Computed values

According to r²SCAN+rVV10, ThSbTe in Immm has an average volume per atom of 32.6 Å^3/atom.
According to r²SCAN+rVV10, averaged at 300 K, BaSn2I6 in #166 has an avg. mh* of 1.57 m_e.
According to r²SCAN, LuYPtAg in F-43m has a ρ of 10.97 g/cm^3, an energy above the convex hull of competing phases of 35 meV/atom, an E_coh per atom of 5.08 eV atom⁻¹ and a density of states at the Fermi level of 0.57 per eV per atom.
According to G0W0 from r²SCAN, NaBeAs in #194 has a lowest direct QP gap from one-shot GW starting from r2SCAN of 2.68 eV and an Eg,dir − Eg (G0W0 on r2SCAN) of 0.22 eV.
At the HSE06 level, AuRhO2 in #194 shows a calculated minimum direct energy gap of 2.55 eV.
According to r²SCAN+D4, for the best-conducting or the mean polarisation, TiMoS in #129 has a first plasmon energy Ep (best-conducting or mean polarisation) of 22.27 eV.
At the r²SCAN level, SrHgSn in #186 shows a spectral bandwidth of optical hyperbolicity of 0.00 eV, a CIELAB chroma C*ab of 5, a color coordinate L* of 85, an a* (+ red, − green) of -2, a CIELAB b* of 5 and a lowest plasma energy ħω_p over all polarisations of 1.16 eV.
At the r²SCAN+rVV10 level, LiCuTe2 in #25 shows a calculated VBM–CBM gap of 0.00 eV.
At the DD-r²SCANH with spin-orbit coupling level, Ba2MgUO6 in #225 shows a calculated VBM–CBM gap of 4.56 eV.
At the r²SCAN+rVV10 level, Bi(BF4)F2 in #1 shows a ρ of 5.45 g/cm^3, an energy above the convex hull of competing phases of 17 meV/atom and an E_coh per atom of 4.62 eV atom⁻¹.
According to phonons alone in PBEsol, at 300 K, Li2MgGa in #216 has an electron MFP at room temperature of 13.4 nm.
According to r²SCAN, Ga2GeS5 in #44 has a formation energy from the elements of -0.64 eV atom⁻¹.
At the rev-vdW-DF2 level, Ca2Cu3O5 in #65 shows a formation energy from the elements of -1.67 eV atom⁻¹.
According to r²SCAN+rVV10, HfBCl in #164 has a spectral bandwidth of optical hyperbolicity of 0.62 eV, a CIELAB chroma C*ab of 2, a color coordinate L* of 63, an a* (+ red, − green) of -1, a CIELAB b* of -2 and a lowest plasma energy ħω_p over all polarisations of 0.52 eV.
According to r²SCAN, YBiO2Se in #107 has a ρ of 7.54 g/cm^3, an energy above the convex hull of competing phases of 82 meV/atom and an E_coh per atom of 5.15 eV atom⁻¹.
According to r²SCAN+rVV10, Ba2ZnSi2O7 in #15 has a lowest optical phonon frequency at Γ of 75 1/cm and an ω_max(Γ) with LO–TO splitting of 1055 1/cm.
At the r²SCAN+rVV10 level, Cs2Ag2TiS4 in #132 shows a magnetic moment of 0.00 μ_B/atom.
At the r²SCAN level, SrAs in #194 shows a calculated minimum direct energy gap of 0.27 eV.
At the HSE06 level, RbBaIrH6 in #129 shows a calculated VBM–CBM gap of 4.25 eV.
At the r²SCAN+rVV10 level, RbSb3Te5 in #62 shows a formation energy from the elements of -0.34 eV atom⁻¹.
At the r²SCAN level, CuSe (copper monoselenide) in #129 shows a formation energy from the elements of -0.13 eV atom⁻¹. In the lab, CuSe (α, P63/mmc) shows a formation enthalpy of -39.5 kJ/mol (298.15 K, direct synthesis calorimetry).
According to phonons alone in r²SCAN, at 300 K, SrBeSi in P63/mmc has a r2SCAN electron mean free path at room temperature of 11.2 nm.
According to r²SCAN+rVV10, CaPd2CuAs in #129 has a formation energy from the elements of -0.66 eV atom⁻¹.
At the r²SCAN+rVV10 level, Cs3Cu3Sb2 in #166 shows a formation energy from the elements of -0.28 eV atom⁻¹.